| formula | symmetry | system | functional | remark | substitution energy [eV] |
|---|---|---|---|---|---|
| ordered Ta0.25Nb0.75Al3 | P2/m, No. 10 | Ge dopant on an Al site (Ge_Al) (site 1 of 6), substituted fraction x = 1/24 | optB86b-vdW | doubtful: it includes the strain energy of another functional's geometry | 0.6 |
| stannite Cu2CdSiTe4 | - | Re dopant on a Cd site (Re_Cd), substituted fraction x = 1/4 | MS0 | doubtful: it includes the strain energy of another functional's geometry | 4.2 |